Boltzmann equation in PET-MAD (on a structure that the potential relaxed and DFT didn't) predicts that tetragonal WBaO₄ (temperature: 600) has a free path beyond which half of the heat is carried at 600 K by the Boltzmann equation in a learned potential of 7.9 nm.
Boltzmann equation in PET-MAD (on a structure that the potential relaxed and DFT didn't) gives tetragonal VLaO₄ in I4₁/amd (temperature: 600) a free path beyond which half of the heat is carried at 600 K by the Boltzmann equation in a learned potential of 11.2 nm.